When a 2-atom cobalt cluster supported on β-Si₃N₄(10-10) bearing 4.5 NH₂ and 4.5 NH per square nanometre (lowest form found, unreacted with the surface) is calculated with GGA-PBEsol (remark: the same calculation in r2SCAN+rVV10 missed its lab check; an atom lies within the surface), the energy per atom above the bulk-metal reference is 3.24 eV and the per-atom atomization energy of the supported cluster, to free atoms and the bare surface is 2.58 eV.
When an adsorbed Ta4 cluster on an α-cristobalite SiO₂(101) slab with areal densities of 2.4 nm⁻² for OSi(CH3)3 and 2.4 nm⁻² for OH (lowest form found, unreacted with the surface) is calculated with rev-vdW-DF2 (remark: the same calculation in r2SCAN+rVV10 missed its lab check; may include a change of the surface itself; an atom lies within the surface; rests on an intact structure that is metastable against reacting with the surface), the energy per atom above the bulk-metal reference is 3.57 eV, the per-atom atomization energy of the supported cluster, to free atoms and the bare surface is 4.68 eV and the splitting energy into 2-atom + 2-atom adsorbed clusters is 6.07 eV.